DFT results

- B5AsP4 (space group I-4m2): r²SCAN+rVV10 net magnetization 0.00 μ_B/atom